r2SCAN+SOC predicts that a neutral Te-site vacancy (VTe) (site 2 of 2) in rhombohedral Y8As3Te4Se (R-3m, rhombohedral) (supercell of 32 atoms) has a density of electronic states g(E) within roughly 0.4 eV on either side of the Fermi level of 0.399 states/eV per atom.
HSE06 gives a substitutional Al impurity at the B site (AlB) in hexagonal MnB2 (P6/mmm, hexagonal) (on 1 of 16 sublattice sites) a density of electronic states g(E) within roughly 0.4 eV on either side of the Fermi level of 0.076 states/eV per atom, a total spin magnetic moment of the cell of 0.015 μB and a largest on-site spin moment of 3.290 μB.
HSE06 gives Ge substituting for C (next to 3 Ta and 3 Ti) in Ta3Ti2V2C7 (R-3m) (4.76% Ge) a density of electronic states g(E) within roughly 0.4 eV on either side of the Fermi level of 0.267 states/eV per atom.
LDA gives a substitutional Bi impurity at the As site (BiAs) (site 1 of 3) in orthorhombic Ca2MnNi3As4 (C222, orthorhombic) (on 1 of 12 sublattice sites) a density of electronic states g(E) within roughly 0.4 eV on either side of the Fermi level of 0.504 states/eV per atom, a spin polarization P close to the Fermi level of 5.43 %, a total spin magnetic moment of the cell of 10.49 μB and a largest on-site spin moment of 3.553 μB.
OFR2 predicts that a substitutional Y impurity at the Sc site (YSc) in tetragonal ScNi4As2 (P42/mnm, tetragonal) (on 1 of 4 sublattice sites) has a density of electronic states g(E) within roughly 0.4 eV on either side of the Fermi level of 0.744 states/eV per atom.
HSE06 predicts that Sb substituting for Ni in V3Ni (Pm-3n) (25% Sb) has a density of electronic states g(E) within roughly 0.4 eV on either side of the Fermi level of 0.876 states/eV per atom.
r2SCAN gives monoclinic HfNb2Ti3C6 (C2/m, monoclinic) a density of electronic states g(E) within roughly 0.4 eV on either side of the Fermi level of 0.259 states/eV per atom.
HSE06 gives monoclinic Sc3Pt2Zn9 (C2/m, monoclinic) a density of electronic states g(E) within roughly 0.4 eV on either side of the Fermi level of 0.369 states/eV per atom.
PBEsol predicts that a neutral Ti-site vacancy (VTi) (site 3 of 3) in rhombohedral ZrTi3NbN5 (R3m, rhombohedral) (supercell of 40 atoms) (remark: doubtful: the cells may differ in a second way, such as a distortion that only some of them made, so their differences needn't come from the stated change) has a density of electronic states g(E) within roughly 0.4 eV on either side of the Fermi level of 0.365 states/eV per atom.
TM gives a neutral N-site vacancy (VN) in tetragonal Sc5CN4 (I4/m, tetragonal) (supercell of 30 atoms) (remark: doubtful: the average over energy may be far from the value at the Fermi level itself, and can even change the other way) a density of electronic states g(E) within roughly 0.4 eV on either side of the Fermi level of 0.169 states/eV per atom.
PBEsol predicts that a substitutional Pt impurity at the Ag site (PtAg) (13-fold site) in monoclinic AgCu2 (C2/m, monoclinic) (on 1 of 12 sublattice sites) has a density of electronic states g(E) within roughly 0.4 eV on either side of the Fermi level of 0.298 states/eV per atom.
SOGGA gives a neutral Y-site vacancy (VY) (next to 3 S and 3 Te) in triclinic Y3Te2S2 (P-1, triclinic) (supercell of 35 atoms) a density of electronic states g(E) within roughly 0.4 eV on either side of the Fermi level of 0.186 states/eV per atom.
HSE06 predicts that hexagonal Zr12C6AsP2Se3 (P-62m, hexagonal) has a density of electronic states g(E) within roughly 0.4 eV on either side of the Fermi level of 0.294 states/eV per atom and an alloy formation enthalpy from the P-6m2 parent compounds Zr4C2PSe and Zr4C2AsSe of 2.359 meV/atom.
LDA predicts that tetragonal Sc2Ga2Al (P4/mbm, tetragonal) has a density of electronic states g(E) within roughly 0.4 eV on either side of the Fermi level of 0.507 states/eV per atom.
r2SCAN gives trigonal La2Au3Zn6 (P31m, trigonal) a density of electronic states g(E) within roughly 0.4 eV on either side of the Fermi level of 0.558 states/eV per atom.
r2SCAN predicts that a neutral Pd-site vacancy (VPd) in orthorhombic YPdGa2 (Cmcm, orthorhombic) (supercell of 32 atoms) has a density of electronic states g(E) within roughly 0.4 eV on either side of the Fermi level of 0.410 states/eV per atom.
HSEsol predicts that a neutral Rh vacancy in Mg2RhSi (P63/mmc) (32-atom cell) has a density of electronic states g(E) within roughly 0.4 eV on either side of the Fermi level of 0.180 states/eV per atom.
vdW-DF2 gives a substitutional Hf impurity at the Ca site (HfCa) (next to 6 Ba and 6 Ca) in trigonal Ba2Ca7 (P-31m, trigonal) (4.76% Hf-doped) a density of electronic states g(E) within roughly 0.4 eV on either side of the Fermi level of 1.476 states/eV per atom.
r2SCAN+D3(BJ)-ATM+SOC gives a neutral Ag vacancy (next to 6 Ag, 4 Au and 2 Pt) in PtAuAg2 (Pmm2) (32-atom cell) a density of electronic states g(E) within roughly 0.4 eV on either side of the Fermi level of 0.398 states/eV per atom.
optB88-vdW predicts that a neutral C-site vacancy (VC) in cubic Sc3SiC (Pm-3m, cubic) (supercell of 35 atoms) has a density of electronic states g(E) within roughly 0.4 eV on either side of the Fermi level of 0.602 states/eV per atom.
r2SCAN gives a neutral Ge-site vacancy (VGe) in monoclinic PdNi3GeSi3 (Pm, monoclinic) (supercell of 32 atoms) a density of electronic states g(E) within roughly 0.4 eV on either side of the Fermi level of 0.288 states/eV per atom.
optB88-vdW predicts that a neutral Au vacancy in Pd5AuAs (P4/mmm) (28-atom cell) has a density of electronic states g(E) within roughly 0.4 eV on either side of the Fermi level of 0.646 states/eV per atom.
PBEsol predicts that a substitutional Sb impurity at the As site (SbAs) in hexagonal LaPdAs (P63/mmc, hexagonal) (on 1 of 8 sublattice sites) (remark: doubtful: the average over energy may be far from the value at the Fermi level itself, and can even change the other way) has a density of electronic states g(E) within roughly 0.4 eV on either side of the Fermi level of 0.480 states/eV per atom.
PBEsol gives a neutral Nb-site vacancy (VNb) in cubic Rb2NbCl6 (Fm-3m, cubic) (supercell of 36 atoms) a density of electronic states g(E) within roughly 0.4 eV on either side of the Fermi level of 0.524 states/eV per atom.
HSE06 predicts that YNi2Zn (Pmma) has a density of electronic states g(E) within roughly 0.4 eV on either side of the Fermi level of 0.473 states/eV per atom.
optB88-vdW gives a substitutional Bi impurity at the Sn site (BiSn) (6-fold site) in rhombohedral AgIn3Sn2S8 (R3m, rhombohedral) (on 1 of 4 sublattice sites) a density of electronic states g(E) within roughly 0.4 eV on either side of the Fermi level of 0.077 states/eV per atom.
PBEsol gives CuAu3In8 (P422) a density of electronic states g(E) within roughly 0.4 eV on either side of the Fermi level of 0.346 states/eV per atom, a maximum zone-centre phonon frequency ω_max of the modelled cell of 168.8 cm⁻¹ and an alloy formation enthalpy from the I4/mcm parent compounds AuIn2 and CuIn2 of -3.401 meV/atom.
In experiments on NpAs (NaCl type, Fm-3m), the ordered moment is 2.5 μB (for Np). LDA gives B2 NpAs a density of electronic states g(E) within roughly 0.4 eV on either side of the Fermi level of 2.639 states/eV per atom, a spin polarization P close to the Fermi level of 87.23 % and a largest on-site spin moment of 3.437 μB.
v2-sregTM gives orthorhombic AgAl (Pmmn, orthorhombic) a density of electronic states g(E) within roughly 0.4 eV on either side of the Fermi level of 0.250 states/eV per atom.
optB86b-vdW gives monoclinic W5MoIr5Cu (Pm, monoclinic) a density of electronic states g(E) within roughly 0.4 eV on either side of the Fermi level of 0.605 states/eV per atom.
PBEsol predicts that B substituting for S in rock-salt ScS (Fm-3m) (1 in 16) has a density of electronic states g(E) within roughly 0.4 eV on either side of the Fermi level of 0.493 states/eV per atom.
TM gives Ta2Nb4CN5 (Pmm2) a density of electronic states g(E) within roughly 0.4 eV on either side of the Fermi level of 0.311 states/eV per atom.